Computed values

CuAlSe2 in Pmc21, orthorhombic | r2SCAN+rVV10 | magnetic moment per atom: 0.0 Bohr magnetons per atom
LiVO2(OH)2 in C2, monoclinic | HSE | calculated Eg: 4.7 eV